1. tetragonal intermetallic MgGa$_2$ in #141: r²SCAN density 5.01 g/cm³, energy above competing phases 84 meV/atom, cohesive energy 2.53 eV/atom, states at Fermi level 0.36 per eV per atom
2. wulfenite (PbMoO4) in I41/a: r²SCAN density 6.79 g/cm³, energy above competing phases -87 meV/atom, cohesive energy 5.28 eV/atom; vs experiment: density = 6.8 g/cm³ (wulfenite, specific gravity)
3. tetragonal potassium lithium niobium oxide (K$_2$LiNbO$_4$) in #82: r²SCAN density 3.10 g/cm³, energy above competing phases 26 meV/atom, cohesive energy 5.08 eV/atom
4. rhombohedral holmium copper tin chloride (HoCuSnCl$_6$) in #146: r2SCANh density 3.70 g/cm³
5. tetragonal potassium magnesium tin telluride (K$_2$MgSnTe$_4$) in #121: r2SCAN+rVV10 density 4.49 g/cm³, energy above competing phases -25 meV/atom, cohesive energy 3.04 eV/atom
6. Na7S2Cl3 in P3m1: r2SCAN+rVV10 density 1.83 g/cm³, cohesive energy 3.14 eV/atom
7. rhombohedral AgNO$_3$ in #167: r2SCAN+rVV10 density 4.46 g/cm³, cohesive energy 3.63 eV/atom; vs experiment: AgNO3 (Pbca): density = 4.35 g/cm³ (298 K)
8. tetragonal sodium barium silver oxide (NaBa$_2$AgO$_4$) in #139: r2SCAN+rVV10 density 5.89 g/cm³, energy above competing phases -46 meV/atom, cohesive energy 4.46 eV/atom